Computed values

compound & case & functional & remark & core-level C 1s binding-energy shift (relative to C bonded to 3 H and N in gaseous HNMe2) [eV] \\
\hline
(101)-oriented α-cristobalite SiO₂ with a single-silanol surface concentration of 4.9 × 10¹⁴ cm⁻² & C atom (in a molecule with no bond to the surface; bonded to 3 H and N; one of 2 alike) of intact adsorbed HNMe2, coverage 0.61 per nm² & PBEsol ΔSCF on r²SCAN+rVV10 geometries & not checked against measurements & -0.13 \\